Simulation summary

Within r²SCAN, K2Ca(CO3)2 (R-3m) is found to have an average atomic basin volume of potassium from Bader analysis of 18.5 Å3, an average atomic basin volume of calcium from Bader analysis of 11.7 Å3, an average atomic basin volume of carbon from Bader analysis of 3.3 Å3 and an average atomic basin volume of oxygen from Bader analysis of 15.8 Å3.